First-principles data

Mn3GaVSe8 [R3m], +1% biaxial strain in the (0001) plane, other dimensions held
functional: GGA-PBEsol
remark: doubtful
calculated band gap: 0.00 eV

Mg₂HfZrN₄ [#10]
functional: PET-MAD-S 1.6 (machine-learned potential)
bulk modulus: 184 GPa